DFT results

formula & space group & case & method & remark & result \\
\hline
Zn2VN3 & Cmc21 & - & AMSET (on r²SCAN's bands) & - & electron drift mobility in the photodiode 109.8 cm² V⁻¹ s⁻¹; mobility μ_p of holes in the photodiode material 60.0 cm² V⁻¹ s⁻¹ \\
cubic HgIn2O4 & Fd-3m, cubic & wavelength: 610, thickness: 2000, diameter: 50, bias: 3, gap: HSE06, bands: semilocal, hole mobility: 20 & AMSET (on r²SCAN's bands) & with an input set by hand & electron drift mobility in the photodiode 293.3 cm² V⁻¹ s⁻¹ \\
tetragonal CuZn2GaTe4 & I-42m, tetragonal & - & AMSET (on HSE06's bands) & - & electron drift mobility in the photodiode 555.5 cm² V⁻¹ s⁻¹; mobility μ_p of holes in the photodiode material 141.2 cm² V⁻¹ s⁻¹ \\
monoclinic Bi3SbS6 & P2_1/m, monoclinic & wavelength: 355, thickness: 2000, diameter: 50, bias: 3, gap: HSE06, bands: semilocal & AMSET (on r²SCAN's bands) & - & electron drift mobility in the photodiode 25.6 cm² V⁻¹ s⁻¹; mobility μ_p of holes in the photodiode material 7.4 cm² V⁻¹ s⁻¹ \\
orthorhombic Na2Zn2Si2O7 & Ama2, orthorhombic & - & AMSET (on r²SCAN's bands) & - & electron drift mobility in the photodiode 30.5 cm² V⁻¹ s⁻¹; mobility μ_p of holes in the photodiode material 1.0 cm² V⁻¹ s⁻¹ \\
monoclinic Zn2Te3O8 & C2/c, monoclinic & - & AMSET (on r²SCAN's bands) & - & electron drift mobility in the photodiode 8.6 cm² V⁻¹ s⁻¹; mobility μ_p of holes in the photodiode material 2.9 cm² V⁻¹ s⁻¹ \\
tetragonal Sc2MoO6 & P4_2/mnm, tetragonal & - & AMSET (on r²SCAN's bands) & - & electron drift mobility in the photodiode 8.7 cm² V⁻¹ s⁻¹; mobility μ_p of holes in the photodiode material 13.4 cm² V⁻¹ s⁻¹ \\
rhombohedral Sr4CaO5 & R-3m, rhombohedral & wavelength: 248, thickness: 2000, diameter: 50, bias: 3, gap: HSE06, bands: semilocal & AMSET (on r²SCAN's bands) & - & electron drift mobility in the photodiode 43.3 cm² V⁻¹ s⁻¹; mobility μ_p of holes in the photodiode material 6.6 cm² V⁻¹ s⁻¹ \\